Task: estimate the r²SCAN+rVV10 result for amorphous Si76La24 oxide (remark: a learned potential made the glass).
Answer: mean Born charge of La 3.86 e, mean Born charge of O -1.81 e and mean Born charge of Si 3.26 e

Q: What does r²SCAN+rVV10 give for amorphous silicon germanium zirconium oxide (Ge/(Si+Ge+Zr) = 0.25, Zr/(Si+Ge+Zr) = 0.12) (remark: a learned potential made the glass; the cells have voids)?
A: The mean Born charge of Ge is 3.30 e, the mean Born charge of O is -1.72 e, the mean Born charge of Si is 3.32 e and the mean Born charge of Zr is 4.31 e.